Simulation summary

According to optPBE-vdW, PtTe5 [Cmmm] (under an applied pressure of 1.5 GPa) has a lowest q = 0 optical phonon frequency ν_opt (minus sign if imaginary) of 31.52 cm^-1.